First-principles data

4H-SiC in P63mc, Ti on C's site, 4H polytype, hexagonal (h) C site, charge +1, 1 unpaired electron, Ti relaxed off the site, like an interstitial beside a vacancy, no free-carrier scattering, 1e20 defects/cm³
functional: r²SCAN + T-matrix and Boltzmann transport
remark: this method missed its lab check on dopants that give free carriers; the defect's scattering is probably a little low; leaves out scattering by the defect's spin or reorientation
mean phonon-defect scattering rate from the force-constant change alone (2 THz): 0.45 ns⁻¹
mean phonon-defect scattering rate from the force-constant change alone (3 THz): 2.6 ns⁻¹
mean phonon-defect scattering rate from the force-constant change alone (4 THz): 11 ns⁻¹
mean phonon-defect scattering rate from the force-constant change alone (6 THz): 150 ns⁻¹
mean phonon-defect scattering rate from the force-constant change alone (8 THz): 190 ns⁻¹
mean phonon-defect scattering rate from the force-constant change alone (12 THz): 180 ns⁻¹

cubic boron monophosphide, point defect As_i, charge +1, defect conc. 1E20 cm-3, w/o free-carrier scattering
functional: PBEsol (partly with r²SCAN force constants) + T-matrix and Boltzmann transport
remark: the same calculation in r2SCAN missed its lab check on dopants that give free carriers; from a small supercell, whose images affect the defect strongly
mean phonon-defect scattering rate from the force-constant change alone (1.5 THz): 0.24 ns⁻¹
mean phonon-defect scattering rate from the force-constant change alone (2 THz): 0.84 ns⁻¹
mean phonon-defect scattering rate from the force-constant change alone (3 THz): 6.7 ns⁻¹
mean phonon-defect scattering rate from the force-constant change alone (4 THz): 66 ns⁻¹
mean phonon-defect scattering rate from the force-constant change alone (6 THz): 160 ns⁻¹
mean phonon-defect scattering rate from the force-constant change alone (8 THz): 120 ns⁻¹

zincblende GeSi, point defect Pt_i, ordered structure, neutral charge state, defect concentration 1×10²⁰ cm⁻³
functional: HSE06 (partly with r²SCAN force constants) + T-matrix and Boltzmann transport
remark: the same calculation in r2SCAN missed its lab check; from a small supercell, whose images affect the defect strongly; the real, disordered material conducts heat much less well; rough, as an atom is too loosely held to be harmonic
mean phonon-defect scattering rate from the force-constant change alone (0.5 THz): 0.0061 ns⁻¹
mean phonon-defect scattering rate from the force-constant change alone (1 THz): 0.11 ns⁻¹
mean phonon-defect scattering rate from the force-constant change alone (1.5 THz): 0.76 ns⁻¹
mean phonon-defect scattering rate from the force-constant change alone (2 THz): 8.6 ns⁻¹
mean phonon-defect scattering rate from the force-constant change alone (3 THz): 85 ns⁻¹
mean phonon-defect scattering rate from the force-constant change alone (4 THz): 100 ns⁻¹

Ge (germanium), point defect Na_Ge, charge state -3, off-site Na (interstitial–vacancy-like), free-carrier scattering neglected, defect concentration 1×10²⁰ cm⁻³
functional: HSE06 (partly with r²SCAN force constants) + T-matrix and Boltzmann transport
remark: the same calculation in r2SCAN missed its lab check on dopants that give free carriers; from a small supercell, whose images affect the defect strongly; rough, as an atom is too loosely held to be harmonic
mean phonon-defect scattering rate from the force-constant change alone (0.5 THz): 0.23 ns⁻¹
mean phonon-defect scattering rate from the force-constant change alone (1 THz): 5.4 ns⁻¹
mean phonon-defect scattering rate from the force-constant change alone (1.5 THz): 170 ns⁻¹
mean phonon-defect scattering rate from the force-constant change alone (2 THz): 130 ns⁻¹
mean phonon-defect scattering rate from the force-constant change alone (3 THz): 100 ns⁻¹
mean phonon-defect scattering rate from the force-constant change alone (4 THz): 170 ns⁻¹

GaN (gallium mononitride), point defect Cu_Ga, neutral defect with 2 unpaired electrons, concentration 1 × 10²⁰ cm⁻³
functional: HSE06 (partly with r²SCAN force constants) + T-matrix and Boltzmann transport
remark: the same calculation in r2SCAN missed its lab check; leaves out scattering by the defect's spin or reorientation; rough, as its electronic state depends on the k-points
mean phonon-defect scattering rate from the force-constant change alone (1 THz): 0.27 ns⁻¹
mean phonon-defect scattering rate from the force-constant change alone (1.5 THz): 1.5 ns⁻¹
mean phonon-defect scattering rate from the force-constant change alone (2 THz): 5.7 ns⁻¹
mean phonon-defect scattering rate from the force-constant change alone (3 THz): 47 ns⁻¹
mean phonon-defect scattering rate from the force-constant change alone (4 THz): 68 ns⁻¹
mean phonon-defect scattering rate from the force-constant change alone (6 THz): 44 ns⁻¹

ZnO (zinc monoxide), point defect Sb_Zn, charge state +2, 1 unpaired electron, free-carrier scattering neglected, defect concentration 1 × 10²⁰ cm⁻³
functional: PBEsol (partly with r²SCAN force constants) + T-matrix and Boltzmann transport
remark: the same calculation in r2SCAN missed its lab check on dopants that give free carriers; the defect's scattering is probably a little low; leaves out scattering by the defect's spin or reorientation; the longest shear waves are probably too slow
mean phonon-defect scattering rate from the force-constant change alone (0.5 THz): 0.72 ns⁻¹
mean phonon-defect scattering rate from the force-constant change alone (1 THz): 11 ns⁻¹

c-boron nitride, point defect Zr_B, charge-neutral paramagnetic centers with 1 unpaired electron, N_def = 1×10^20 cm^-3
functional: HSE06 (partly with r²SCAN force constants) + T-matrix and Boltzmann transport
remark: the same calculation in r2SCAN missed its lab check; leaves out scattering by the defect's spin or reorientation; from a small supercell, whose images affect the defect strongly; the force constants are rough
mean phonon-defect scattering rate from the force-constant change alone (3 THz): 1.9 ns⁻¹
mean phonon-defect scattering rate from the force-constant change alone (4 THz): 8.1 ns⁻¹
mean phonon-defect scattering rate from the force-constant change alone (6 THz): 180 ns⁻¹
mean phonon-defect scattering rate from the force-constant change alone (8 THz): 470 ns⁻¹
mean phonon-defect scattering rate from the force-constant change alone (12 THz): 190 ns⁻¹
mean phonon-defect scattering rate from the force-constant change alone (16 THz): 160 ns⁻¹

C in Fd-3m, interstitial Na, charge -1, no free-carrier scattering, 1e20 defects/cm³
functional: HSE06 (partly with r²SCAN force constants) + T-matrix and Boltzmann transport
remark: the same calculation in r2SCAN missed its lab check on dopants that give free carriers; from a small supercell, whose images affect the defect strongly
mean phonon-defect scattering rate from the force-constant change alone (4 THz): 1.0 ns⁻¹
mean phonon-defect scattering rate from the force-constant change alone (6 THz): 6.4 ns⁻¹
mean phonon-defect scattering rate from the force-constant change alone (8 THz): 27 ns⁻¹
mean phonon-defect scattering rate from the force-constant change alone (12 THz): 190 ns⁻¹
mean phonon-defect scattering rate from the force-constant change alone (16 THz): 200 ns⁻¹
mean phonon-defect scattering rate from the force-constant change alone (24 THz): 210 ns⁻¹